[HSE06 on r²SCAN+rVV10 geometries] GaN (wurtzite), Sc content 33.3% of all cation sites, adjacent basal planes filled in turn by Sc, no applied stress, Ga32Sc16N48 supercell, polarity inversion in 48 f.u. via the lowest-energy unconstrained route found (remark: not checked against measurements): ferroelectric switching barrier = 70.5 meV per formula unit
[DFT-LDA] wurtzite-structure AlN with 33.3% of its cation sites occupied by Gd, zero stress, single Al32Gd16N48 SQS, homogeneous polarization switching via the nonpolar h-BN-like phase (remark: not checked against measurements): ferroelectric switching barrier = 212.5 meV per formula unit, end-point energy difference of the switching path (final minus initial) at fixed dopant arrangement = 2.2 meV per formula unit
[DFT-LDA] Y-doped ferroelectric ZrO2 (Pca21, 6.25% cation substitution, 1.56% of O sites vacant for charge compensation) with dopants filling adjacent (001) cation planes one after another, no applied stress, Zr30Y2O63 supercell, polarity inversion in 32 f.u. via the lowest-energy unconstrained route found (remark: not checked against measurements): ferroelectric switching barrier = 12.2 meV per formula unit
[HSE06 on r²SCAN+rVV10 geometries] polar orthorhombic (Pca21) HfO2 with In on 3.12% of the cation sites and Ta on 3.12% of the cation sites, stress-free, one quasi-random Hf30InTaO64 cell, uniform polarization reversal with oxygen crossing the cation planes, through Pbcm (remark: not checked against measurements): ferroelectric switching barrier = 196.8 meV per formula unit
[r²SCAN+rVV10] wurtzite AlN with O on 6.25% of the anion sites and compensating vacancies on 2.08% of the cation sites, stress-free, Al47N45O3 cell, uniform polarization reversal through the layered hexagonal structure (remark: not checked against measurements): ferroelectric switching barrier = 207.3 meV per formula unit, end-point energy difference of the switching path (final minus initial) at fixed dopant arrangement = 0.0 meV per formula unit
[DFT (PBEsol)] cation-codoped polar orthorhombic ZrO2 containing La (3.12% of cation sites) and Nb (3.12% of cation sites), 0 GPa, one Zr30LaNbO64 quasirandom supercell, spatially uniform +P to −P switching, cross-plane oxygen motion through Pbcm (remark: not checked against measurements): ferroelectric switching barrier = 128.9 meV per formula unit, end-point energy difference of the switching path (final minus initial) at fixed dopant arrangement = 0.4 meV per formula unit, Ps = ΔP/2 along the c axis = 66.7 μC cm⁻²
[DFT-LDA] wurtzite AlN co-doped with Ca (12.5% of cation sites) and Hf (12.5% of cation sites), stress-free, single Al36Ca6Hf6N48 special quasirandom structure, lowest-barrier path found without constraints for polarization reversal in 48 formula units (remark: not checked against measurements): ferroelectric switching barrier = 59.5 meV per formula unit
[r²SCAN+rVV10] Y,Ti-codoped polar orthorhombic (Pca2_1) ZrO2 with Y on 6.25% and Ti on 3.12% of the cation sites and compensating vacancies on 1.56% of the O sites, stress-free boundary conditions, one quasirandom Zr29Y2TiO63 simulation cell, whole-cell polarization switching that swaps polar and spacer layers (remark: not checked against measurements): ferroelectric switching barrier = 21.1 meV per formula unit, end-point energy difference of the switching path (final minus initial) at fixed dopant arrangement = 7.9 meV per formula unit, Ps = ΔP/2 along the c axis = 47.4 μC cm⁻²
[DFT-LDA] wurtzite-structure Al0.83Sc0.17N with 16.7% of its cation sites occupied by Ga, zero stress, single Al32Sc8Ga8N48 SQS, homogeneous polarization switching via the nonpolar h-BN-like phase (remark: not checked against measurements): ferroelectric switching barrier = 165.5 meV per formula unit, end-point energy difference of the switching path (final minus initial) at fixed dopant arrangement = 2.0 meV per formula unit
[DFT-LDA] polar orthorhombic (Pca21) Hf0.5Zr0.5O2 with Gd on 6.25% of the cation sites and compensating vacancies on 1.56% of the O sites, (111) film, -3% biaxial strain, Hf15Zr15Gd2O63 SQS cell, homogeneous polarization switching via Pbcm with O crossing the cation planes (remark: not checked against measurements): ferroelectric switching barrier = 108.0 meV per formula unit, end-point energy difference of the switching path (final minus initial) at fixed dopant arrangement = 10.8 meV per formula unit, Ps = ΔP/2 along the c axis = 62.5 μC cm⁻²
[DFT-LDA] polar orthorhombic (Pca21) Hf0.5Zr0.5O2 with Sc on 6.25% of the cation sites and compensating vacancies on 1.56% of the O sites, biaxially strained (0%) (111) film, single Hf15Zr15Sc2O63 SQS, coherent polarization reversal by exchange of the polar and nonpolar spacer layers (remark: not checked against measurements): ferroelectric switching barrier = 48.5 meV per formula unit, end-point energy difference of the switching path (final minus initial) at fixed dopant arrangement = 14.6 meV per formula unit, Ps = ΔP/2 along the c axis = 52.7 μC cm⁻²
[DFT (PBEsol)] polar orthorhombic (Pca21) ZrO2 with Ba on 3.12% of the cation sites and compensating vacancies on 1.56% of the O sites, biaxially strained (+2%) (111) film, single Zr31BaO63 SQS, coherent polarization reversal by exchange of the polar and nonpolar spacer layers (remark: not checked against measurements): ferroelectric switching barrier = 37.4 meV per formula unit, end-point energy difference of the switching path (final minus initial) at fixed dopant arrangement = 16.8 meV per formula unit, Ps = ΔP/2 along the c axis = 44.9 μC cm⁻²